Computed values

Crystal & Space group & Functional & Reflectance (450 nm) [%] & Reflectance (550 nm) [%] & Reflectance (633 nm) [%] & Reflectance (650 nm) [%] \\
\hline
SrCa3Au & P21/m & r²SCAN & 60 & 65 & 70 & 71 \\
cubic molybdenum platinum gallium nitride (Mo$_3$PtGaN) & P2$_1$3 & r²SCAN & 55 & 59 & 60 & 59 \\
tetragonal intermetallic YRhAg$_2$ & I4/mmm & r²SCAN & 47 & 45 & 48 & 48 \\
LaRuAsO & P4/nmm & r²SCAN & 36 & 42 & 50 & 48 \\
orthorhombic intermetallic TaRhPd & Cmcm & r²SCAN & 55 & 53 & 54 & 54 \\
rhombohedral intermetallic Sc$_3$Ir$_4$Zn & R-3m & r²SCAN & 38 & 51 & 57 & 58 \\
Ta2IrTe6 & C2/m & r2SCAN+rVV10 & 37 & 33 & 32 & 32 \\
rhombohedral barium rhodium silicide (BaRh$_{12}$Si$_6$) & R-3m & r²SCAN & 48 & 51 & 51 & 51 \\
Chevrel phase LiMo$_6$Se$_8$ & R-3 & r²SCAN & 38 & 41 & 40 & 39 \\
rhombohedral intermetallic ScMg$_2$HfPd$_4$ & R-3m & r²SCAN & 37 & 38 & 48 & 54 \\
tetragonal intermetallic Y$_2$Zn$_5$Ga$_3$ & P-4m2 & r²SCAN & 55 & 56 & 57 & 58 \\
trigonal HfTaCAs & P-3m1 & r²SCAN & 41 & 48 & 53 & 54 \\
monoclinic Ag$_6$SF$_5$ & C2/m & r²SCAN & 13 & 15 & 16 & 16 \\
Ta8Mn & I4/mmm & r²SCAN & 48 & 50 & 56 & 58 \\
Ag2BeSnTe4 & I-42m & r2SCAN+rVV10 & 32 & 30 & 28 & 28 \\
tetragonal nickel rhodium zinc germanide (NiRh$_4$Zn$_2$Ge) & P4/mmm & r²SCAN & 55 & 58 & 59 & 59 \\
tetragonal calcium iridium germanide (CaIrGe) & P4/nmm & r²SCAN & 37 & 46 & 49 & 49 \\
Co2TiSi & Fm-3m & r²SCAN & 55 & 47 & 43 & 42 \\
tetragonal intermetallic MgTaPd$_2$ & P4/mmm & r²SCAN & 44 & 62 & 62 & 63 \\
rhombohedral intermetallic Ca$_3$Pd$_8$Cu & R3m & r²SCAN & 50 & 55 & 61 & 61 \\
tetragonal barium palladium indium germanide (BaPdInGe$_2$) & I4mm & r²SCAN & 45 & 55 & 60 & 61 \\
tetragonal intermetallic Hf$_2$NbRu$_3$ & P4/mmm & r²SCAN & 51 & 52 & 51 & 50 \\
hexagonal intermetallic Zr$_3$RhPt$_2$Al$_3$ & P-62m & r²SCAN & 50 & 55 & 58 & 57 \\
Sr2NiIrZn6 & R-3m & r²SCAN & 42 & 43 & 42 & 43 \\